Simulation summary

Q: What does r2SCAN + SOC give for Mg3Zr2TiN6 [C2/m] (remark: The undoped crystal's own electrons and holes change the coefficient by 10 μV/K or more up to 10¹⁸ per cm³ at 900 K, and the second set's often at heavier doping and lower temperature too. Those values hang on the gap, and on giving electrons and holes the same relaxation time. r2SCAN usually makes a gap too narrow. HSE06 gives these bands a gap of 1.72 eV)?
A: The undoped Seebeck coefficient with scattering by density of states (600 K) is -564 μV/K and the undoped Seebeck coefficient with scattering by density of states (900 K) is -429 μV/K.